{"compound": "NbSi4Zr3", "space_group": "Pmmm", "system": "at the lattice parameters of NbTi3Si4", "method": "DFT (PBE)", "calculated band gap [eV]": 0.00}